{"compound": "bare Mo(110)", "system": "ordered monolayer of the thiol C4H10S (R-SH → RS* + ½ H2, R = butyl), 4.09 molecules per nm², 2 per cell", "method": "optB88-vdW on rev-vdW-DF2 geometries", "remark": "not checked against measurements", "reaction energy per molecule (from the uncoated surface and the gas, negative if favourable) [eV]": -2.78}
{"compound": "pristine Cu(111)", "system": "ordered monolayer of the phosphonic acid C11H26NO3P (R-PO(OH)2 → RPO3H* + ½ H2, R = 11-aminoundecyl), 1-molecule cell, 3.64 molecules/nm²", "method": "optB88-vdW on rev-vdW-DF2 geometries", "remark": "not checked against measurements", "reaction energy per molecule (from the uncoated surface and the gas, negative if favourable) [eV]": -2.75}
{"compound": "clean (0001) facet of α-phase Al₂O₃", "system": "ordered monolayer of the carboxylic acid C19H38O2 (R-COOH → RCOO* + H*, R = octadecyl, H* on a surface anion), 1-molecule cell, 5.11 molecules/nm²", "method": "optB88-vdW on rev-vdW-DF2 geometries", "remark": "not checked against measurements", "reaction energy per molecule (from the uncoated surface and the gas, negative if favourable) [eV]": -4.27}